Simulation summary

ZnRe2O8 (P-3m1) was studied in r2SCAN+rVV10, where its average Zn Bader charge equals 1.54 e, its average Re Bader charge equals 2.98 e and its average O Bader charge equals -0.94 e.
Within r2SCAN+rVV10, HfZr2S6 (C2/m) is found to have an elastic stiffness constant C44 of 45.1 GPa, an elastic stiffness constant C55 of 30.5 GPa, an elastic stiffness constant C66 of 23.4 GPa, an elastic stiffness constant C15 of 7.0 GPa, an elastic stiffness constant C25 of 10.0 GPa and an elastic stiffness constant C35 of 37.0 GPa.
C13H16ClN5O3PtS (P-1) was studied in r2SCAN+rVV10, where its average Pt Bader charge equals 0.69 e, its average C Bader charge equals 0.18 e, its average O Bader charge equals -0.58 e, its average N Bader charge equals -0.77 e, its average H Bader charge equals 0.18 e and its average S Bader charge equals 0.39 e.
Within r2SCAN+rVV10, Y5GaSe5 (C2/m) is found to have an absorption cross section per particle volume (C_abs/V) for a small sphere immersed in water, 400 to 700 nm of 10 μm²/μm³ and an absorption cross section per particle volume (C_abs/V) for a small sphere immersed in water, 700 to 1350 nm of 9.1 μm²/μm³.
RbCaNpCl6 (P-31c) was studied in r2SCAN+rVV10, where its magnitude of ms(Np) with SOC equals 3.56 μ_B and its net spin moment with SOC equals 3.88 μB per formula unit.
Bi2HgO4 (C2/m) was studied in r2SCAN+rVV10 shifted to the HSE06 gap, where its index of refraction at 589 nm for light polarized perpendicular to the ab-plane equals 2.41, its refractive index at 589 nm for light polarized along a equals 2.55 and its refractive index nb at 589 nm equals 2.57.
Within DFT-HSE06, Bi3AlO6 (Cmc2_1) is found to have a calculated electronic band gap of 3.7 eV.
Ni5Cu3Zn3 (P1) was studied in DFT-r2SCAN, where its hyperbolic bandwidth equals 0.00 eV and its mean imaginary dielectric constant ε₂ due to interband transitions at wavelengths of 800 to 2500 nm equals 40.
Ac2AgNiO6 (P2_1/c) was studied in r2SCAN+U, where its average Ag Bader charge equals 1.16 e, its average Ni Bader charge equals 1.41 e, its average Ac Bader charge equals 2.29 e and its average O Bader charge equals -1.19 e.
Within DFT-r2SCAN, Ca2IrPdP2 (Pmc21) is found to have an elastic stiffness constant C11 of 114 GPa, an elastic stiffness constant C12 of 56.6 GPa, an elastic stiffness constant C13 of 47.7 GPa, an elastic stiffness constant C22 of 223 GPa, an elastic stiffness constant C23 of 91.9 GPa and an elastic stiffness constant C33 of 196 GPa.
V4O5F7 (P1) was studied in r2SCAN+U, where its me* (DOS) equals 3.2 m_0, its CB effective density of states at 300 K equals 1.5e+20 cm^-3, its gap to the next-higher conduction band in the same spin channel equals 0.34 eV, its E_CBM(opposite spin) − E_CBM equals 0.71 eV, its hole eff. mass equals 6.0 m_0 and its effective hole mass for density of states calculations equals 3.7 m_0.
Sr2NiCu3Ge4 (P-4m2) was studied in DFT-r2SCAN, where its average atomic basin volume of strontium from Bader analysis equals 17.7 Å^3, its average atomic basin volume of nickel from Bader analysis equals 15.6 Å^3, its average atomic basin volume of copper from Bader analysis equals 15.9 Å^3 and its average atomic basin volume of germanium from Bader analysis equals 20.8 Å^3.